Within HSE06 on r²SCAN+rVV10 geometries, zinc blende ZnO with S on 2.08% of the anion sites (stress-free, Zn48O47S cell) (remark: this method missed its lab check) is found to have a calculated bandgap energy (counting any defect levels) of 2.4 eV.
interstitial F diffusion along the Σ3 (112)[1-10] symmetric tilt boundary of CsCl-type RuAl was studied in DFT-PBEsol (remark: not checked against measurements), where its migration energy barrier in the [1-10] direction equals 0.83 eV, its migration energy barrier in the [11-1] direction equals 1.25 eV, its excess migration barrier over bulk for the easiest direction equals 0.71 eV and its migration barrier in the easiest direction minus the bulk's, plus the segregation energy equals -0.58 eV.